First-principles data

r2SCAN+rVV10 gives the TiSi2 (010) [Cmcm]/tetragonal BaAl2Te4 (100) interface, lattice match 2 (remark: this method failed a lab check: work of separation) a work of interfacial separation of 0.958 J/m2.
r²SCAN gives the Cr/Cd2SeTe (110) metal-semiconductor junction an interfacial energy of 1.56 J/m2.
r2SCAN+rVV10 with HSE06 band edges gives the rhombohedral GaF3 (01-12)/rhombohedral IrF3 (01-12) heterojunction a ΔEv (film relative to the substrate) of -4.30 eV and a ΔEc (film relative to the substrate) of 0.235 eV.
r2SCAN+rVV10 gives the hexagonal Cr2AlC (0001)/stannite Cu2CdSnTe4 (101) interface (remark: this method failed a lab check: work of separation) a work of interfacial separation of 2.91 J/m2.
r2SCAN+rVV10 predicts that the bcc Na (111)/rhombohedral PdCoO2 (0001) interface, lattice match 4 has a work of interfacial separation of 3.71 J/m2, a shortest interfacial contact distance of 2.13 Å and a contact potential difference Φ(film) − Φ(substrate) of -5.24 eV.
r2SCAN+rVV10 predicts that the trigonal CaMg2N2 (0001)/cuprite Cu2O (111) interface has a work of interfacial separation of 1.60 J/m2, a shortest interfacial contact distance of 1.90 Å and an interface dipole potential of -1.74 eV.
HSE06+SOC gives GaAs/InP on In0.25Ga0.75As(001) a ΔEc (second layer relative to the first layer) of -0.0315 eV, a ΔEv (first layer relative to the second layer) of 0.417 eV, a calculated energy gap of the first layer of 1.03 eV and a calculated energy gap of the second layer of 1.41 eV. When the interface of InP with GaAs is measured, the conduction band offset is 0.43 eV (in size).
r2SCAN+rVV10 with HSE06 band edges predicts that the cubic Cs2SnCl6 (111)/orthorhombic SrV2O6 (100) heterojunction has a ΔEv (film relative to the substrate) of 2.42 eV and a ΔEc (film relative to the substrate) of 2.13 eV.
r2SCAN+rVV10 with HSE06 band edges predicts that the hexagonal LiO (10-10)/cubic ZnSe (110) heterojunction has a ΔEv (film relative to the substrate) of 1.38 eV and a ΔEc (film relative to the substrate) of 3.40 eV.
r2SCAN+rVV10 predicts that the tetragonal Sn (110)/orthorhombic BaH2 (100) interface has a shortest interfacial contact distance of 1.85 Å and an interface dipole potential of 0.787 eV.
r2SCAN+rVV10 predicts that I4/mmm Sr2TiO4(001) on Cmcm BaZnOS(010) has a work of interfacial separation of 0.425 J/m2, a shortest interfacial contact distance of 2.92 Å and an interface dipole potential of -0.568 eV.
r2SCAN+rVV10 predicts that the cubic BP (110)/tetragonal HgCdTe2 (112) [zincblende (110)] interface, lattice match 3 has a work of interfacial separation of 0.725 J/m2, a shortest interfacial contact distance of 2.37 Å and an interface dipole potential of 0.887 eV.